Formula  Space group  Theory  Remark  Result
LuCOB (Ca4LuO(BO3)3)  Cm, monoclinic  r2SCAN meta-GGA  -  hole effective mass along [010] 4.2 mₑ; hole effective mass at 14° from [101] 4.4 mₑ; valence-band hole effective mass at an angle of 28° to c 34 mₑ
Y4Rh3Ag  P4/mmm, tetragonal  r2SCAN meta-GGA  -  unscreened Drude plasma energy 4.63 eV; smallest principal value of unscreened ħω_p 4.28 eV; position of the lowest plasmon resonance 11.53 eV; Q_LSP (−ε′/ε″) at 633 nm 0.68; solar absorptance at zero transmittance 39 %; T_lum (film thickness 10 nm) 49 %
Ca2MnPt7P3  I-4m2, tetragonal  r2SCAN meta-GGA  metallic, and in good metals electrons carry most of the heat  B/G ratio 2.88; longitudinal wave speed c_L 4.44 km/s; transverse acoustic velocity 2.16 km/s; Debye sound velocity v_D 2.43 km/s; Θ_D 282 K; κ_min 0.74 W/m·K
V(SO4)2Cl  C2/m, monoclinic  HSE06 hybrid DFT  -  calculated minimum direct energy gap 2.05 eV
Zr5Ti2In5  C2/m, monoclinic  r2SCAN meta-GGA  -  average net Bader charge per Zr atom 0.74 e; average net Bader charge per Ti atom 0.59 e; average net Bader charge per In atom -0.97 e
Li4FePtO6  C2, monoclinic  HSE06 hybrid DFT  -  calculated minimum direct energy gap 0.42 eV
NiPd4In5  P4/mmm  r2SCAN meta-GGA  -  Re ε_r at 633 nm wavelength -2.0; imaginary part of the dielectric function at 633 nm 8.5
Pd3Cu2Au6  P-1, triclinic  r2SCAN meta-GGA  -  calculated E_g (with SOC) 0.00 eV
Tl2AgF8  C2/m, monoclinic  r2SCAN meta-GGA  -  hole effective mass at 14° from [101] 1.6 mₑ; hole effective mass along [010] 6.4 mₑ; hole effective mass at 19° from [10−1] 9.3 mₑ
AgClF2  P-1, triclinic  r²SCAN+rVV10  -  average volume per atom 19.9 Å³/atom
Fe6O7F5  C2, monoclinic  r²SCAN+U  -  calculated minimum direct energy gap 0.97 eV
Ni7Pd5  C2/m, monoclinic  r2SCAN meta-GGA  -  3d orbital population per Ni atom (occupied states) 8.7; DOS-weighted average of E − E_F over occupied Ni 3d states -2.14 eV; 4d orbital population per Pd atom (occupied states) 9.3; DOS-weighted average of E − E_F over occupied Pd 4d states -3.31 eV